{"compound": "gaseous BH2F⁺", "system": "doublet, cation of: fluoroborane", "method": "ωB97X-D3(BJ)", "zero-point energy [eV]": 0.461}
{"compound": "4H-carborundum", "system": "Al_i, polytype 4H, defect charge +3, defect conc. 1E20/cm3, excl. free-carrier scattering, directional avg.", "method": "PBEsol (partly with r²SCAN force constants) + T-matrix and Boltzmann transport", "remark": "the same calculation in r2SCAN missed its lab check on dopants that give free carriers; the defect's scattering is probably a little low", "lattice thermal conductivity κ_L at 300 K for a boundary mean free path of 20 nm [W/(m K)]": 22.4, "lattice thermal conductivity κ_L at 300 K for a boundary mean free path of 100 nm [W/(m K)]": 49.6, "lattice thermal conductivity κ_L at 300 K for a boundary mean free path of 1000 nm [W/(m K)]": 116}